Calculated properties

Calculations on Na3ZrF8 (Cmcm) with DFT-r2SCAN yield an E_hull of 56 meV per atom, an atomisation energy per atom of 4.51 eV per atom and a mass per unit volume of 2.80 g cm⁻³.
With r²SCAN+rVV10, we obtain for CdAt3 (C2) a principal component of the electric field gradient at the cadmium site of 3.89 ×10²¹ V/m² and an EFG asymmetry (Cd) of 0.58.
Calculations on the barium palladium phosphide Ba3PdP4 (Immm) with r²SCAN+rVV10 yield an average atomic basin volume of barium from Bader analysis of 28.4 Å^3, an average atomic basin volume of palladium from Bader analysis of 23.6 Å^3 and an average atomic basin volume of phosphorus from Bader analysis of 27.3 Å^3.
With DFT-r2SCAN, we obtain for Ho3Ir2Ge3 (Cmcm) an elastic modulus c44 of 65.4 GPa, an elastic modulus c55 of 59.4 GPa and an elastic modulus c66 of 52.7 GPa.
Calculations on Eu(NH3)2Br2 (C2/m) with r²SCAN+rVV10 yield a 5d orbital population per Eu atom (occupied states) of 0.8, a VBM-referenced center of mass of the occupied Eu 5d partial DOS of -5.18 eV, a 4f orbital population per Eu atom (occupied states) of 7.0, a VBM-referenced center of mass of the occupied Eu 4f partial DOS of -0.11 eV, a 2p orbital population per N atom (occupied states) of 4.3 and a VBM-referenced center of mass of the occupied N 2p partial DOS of -8.17 eV.
Calculations on α-Cu7PSe6 with DFT-r2SCAN yield a formation energy of -0.1 eV per atom.
With r²SCAN+rVV10, we obtain for Rb2Cd2SbP (P-6m2) a D(EF) with spin-orbit interaction of 0.006 per eV per atom.
Calculations on intermetallic ScAu3 (Pmmn) with DFT-r2SCAN yield a NN Au–Au separation of 2.88 Å and a dNN(Sc–Au) of 2.88 Å.
Calculations on CaNi6P4 (P-6m2) with DFT-r2SCAN (remark: metallic, and in good metals electrons carry most of the heat) yield a Pugh's ratio B/G of 2.51, a longitudinal sound velocity of 6.44 km s⁻¹, a speed of sound (transverse waves) of 3.28 km s⁻¹, a Debye-averaged speed of sound of 3.68 km s⁻¹, a characteristic Debye temperature Θ of 476 K and a κph,min of 1.4 W/m·K.
With DFT-r2SCAN, we obtain for intermetallic TiPdAg (I4mm) a real part of the dielectric function at 633 nm of 6.9 and a dielectric loss factor ε″ at 633 nm wavelength of 16.
Calculations on the barium niobium fluoride BaNb2F11 (Ibam) with DFT-r2SCAN yield a transport spin polarization Pt of 100 %.
With r²SCAN+rVV10, we obtain for SrCu2Sb2O4Se2 (I4/mmm) an average Bader charge of Sr of 1.61 e, an average Bader charge of Cu of 0.43 e, an average Bader charge of Sb of 1.95 e, an average Bader charge of O of -1.32 e and an average Bader charge of Se of -0.53 e.
With DFT-r2SCAN, we obtain for Sc6PtAl5 (Cmmm) a 3d orbital population per Sc atom (occupied states) of 1.9, an occupied Sc 3d band centre relative to EF of -2.23 eV, a 5d orbital population per Pt atom (occupied states) of 8.9, an occupied Pt 5d band centre relative to EF of -3.97 eV, a 3p orbital population per Al atom (occupied states) of 2.4 and an occupied Al 3p band centre relative to EF of -2.88 eV.
With DFT-r2SCAN, we obtain for intermetallic ZrSn (Pnma) an unscreened Drude plasma energy of 2.13 eV, a lowest bare plasma energy over all polarisations of 2.04 eV, a lowest volume plasmon energy Ep of 15.74 eV, a solar absorptivity of the opaque material of 47 %, a visible light transmittance of a 10 nm film of 27 % and a hyperbolic window width of 0.00 eV.
With DFT-r2SCAN, we obtain for intermetallic Ti9NbAl2 (P4/mmm) an unscreened Drude plasma energy of 2.44 eV, a lowest volume plasmon energy Ep of 17.17 eV, a Q_LSP (−ε′/ε″) at 633 nm of 0.11, a solar absorptivity of the opaque material of 38 %, a visible light transmittance of a 10 nm film of 21 % and a hyperbolic window width of 0.00 eV.
Calculations on YAlO3 (R-3c) with DFT-HSE06 yield a calculated direct band gap of 6.79 eV and a calculated band gap including spin-orbit coupling of 6.75 eV.
With r²SCAN shifted to the HSE06 gap, we obtain for SmMo2O7F (P2/c) a long-wavelength refractive index of 1.99, a high-frequency dielectric constant of 3.95, a refractive index at 589 nm of 2.04, a birefringence in the long-wavelength limit of 0.023, a refractive-index anisotropy at 589 nm of 0.030 and an Abbe's number of 25.
Calculations on C17H9Cl2NO3Zn (P-1) with r²SCAN+rVV10 yield an average atomic basin volume of nitrogen from Bader analysis of 13.3 Å^3, an average atomic basin volume of hydrogen from Bader analysis of 6.2 Å^3, an average atomic basin volume of zinc from Bader analysis of 11.1 Å^3, an average atomic basin volume of carbon from Bader analysis of 9.3 Å^3, an average atomic basin volume of oxygen from Bader analysis of 15.2 Å^3 and an average atomic basin volume of chlorine from Bader analysis of 33.2 Å^3.
Calculations on C8H8Br2N4O2Re (C2/c) with r²SCAN+rVV10 yield a magnetization M of 0.0 μB/atom.
With r²SCAN+rVV10, we obtain for C6H5AlO6P2 (P21/c) an average atomic basin volume of aluminum from Bader analysis of 3.4 Å^3, an average atomic basin volume of hydrogen from Bader analysis of 5.1 Å^3, an average atomic basin volume of carbon from Bader analysis of 11.5 Å^3, an average atomic basin volume of phosphorus from Bader analysis of 3.3 Å^3 and an average atomic basin volume of oxygen from Bader analysis of 16.3 Å^3.
With DFT-r2SCAN, we obtain for YAgSeS (Cmm2) a b-axis hole mass mh,b of 0.57 m0, a hole effective mass along the c axis of 0.65 m0 and an effective hole mass parallel to a of 0.69 m0.
Calculations on MgCuAu4 (C2/m) with DFT-r2SCAN yield an imaginary part of the interband dielectric function at 0.5 eV of 78, an imaginary part of the interband dielectric function at 0.75 eV of 31, an imaginary part of the interband dielectric function at 1 eV of 19, an imaginary part of the interband dielectric function at 1.25 eV of 18, an imaginary part of the interband dielectric function at 1.5 eV of 11 and an imaginary part of the interband dielectric function at 2 eV of 7.2.
With DFT-r2SCAN, we obtain for the barium gallium germanide Ba2Ga2Ge (C2/m) a principal component of the electric field gradient at the germanium site of -5.84 ×10²¹ V/m², an EFG asymmetry (Ge) of 0.30, an absolute value of the nuclear quadrupole coupling constant of germanium of 27.7 MHz and a position of the highest-frequency peak in the germanium NQR spectrum of 4.58 MHz.
Calculations on K2Li2SnTe4 (Fmm2) with r²SCAN+rVV10 yield a calculated smallest same-k valence-to-conduction gap with SOC of 1.38 eV.